Computed values

According to ωB97M-V//PBE0-D3(BJ), the gas-phase reaction Y(NMe2)3 → YH(NMe2)2 + MeN=CH2 (remark: not checked against measurements; the saddle lies below the separated products) has a single-step enthalpy barrier at 298 K of 99.6 kJ/mol, a ΔG^‡ for one step at 298 K, 1 bar of 99 kJ/mol, a ΔG^‡ for one step at 500 K, 1 bar of 99 kJ/mol and a ΔG^‡ for one step at 700 K, 1 bar of 99 kJ/mol.
At the r2SCAN-D4//ωB97X-D3(BJ) level, the gas-phase reaction Si(CH3)2(N(CH3)2)2 + Si(O)(OSiH3)3 → Si(CH2)(CH3)(N(CH3)2)2 + Si(OH)(OSiH3)3 (second reactant: a molecular model of a non-bridging oxygen, which is an Si-O radical; surface modeled: silica) (remark: not checked against measurements) shows an enthalpy of the doublet transition state relative to the separated reactants at 298 K of -59.8 kJ/mol.
According to optB88-vdW//PBE0-D3(BJ), the gas-phase reaction Al(CH3CH(CH2)CH3)Cl2 → Al(CH3)Cl2 + CH3CHCH2 (remark: the same calculation in ωB97M-V missed its lab check on main-group barriers) has a single-step activation enthalpy at 298 K of 130.7 kJ/mol.
At the ωB97M-V//PBE0-D3(BJ) level, the gas-phase reaction SiCl3(OiPr) → SiCl3(OH) + propene (remark: not checked against measurements) shows a single-step enthalpy barrier at 298 K of 219.9 kJ/mol, a ΔG^‡ for one step at 298 K, 1 bar of 217 kJ/mol, a ΔG^‡ for one step at 500 K, 1 bar of 214 kJ/mol and a ΔG^‡ for one step at 700 K, 1 bar of 212 kJ/mol.
At the ωB97M-V//PBE0-D3(BJ) in PySCF level, the gas-phase reaction AsH2(SMe) → AsH + MeSH (remark: not checked against measurements; the products need a change of spin) shows a single-step enthalpy barrier at 298 K of 185.3 kJ/mol.
At the CCSD(T)//ωB97X-D3(BJ) level, the gas-phase formation of SiCl₃OCH(CH₃)₂ and H₂ from SiHCl₃ and CH₃CH(CH₃)OH by protonolysis (remark: the same calculation in ωB97M-V missed its lab check on activation energies) shows a singlet TS enthalpy relative to isolated reactants (T = 298 K) of 115.3 kJ/mol.
According to PBE0-D3(BJ), the gas-phase reaction InH2(SMe) → InH + MeSH (remark: not checked against measurements) has a single-step enthalpy barrier at 298 K of 173.3 kJ/mol and an entropy of activation at 298 K and 1 bar (one step) of -1 J/(mol K).
At the ωB97M-V//ωB97X-D3(BJ) level, the gas-phase oxidative addition Rh(acac)(cod) + NH3 → RhH(acac)(NH2)(cod) (acac: acetylacetonate, cod: 1,5-cyclooctadiene) (remark: this method missed its lab check on activation energies) shows a singlet TS enthalpy relative to isolated reactants (T = 298 K) of 166.0 kJ/mol.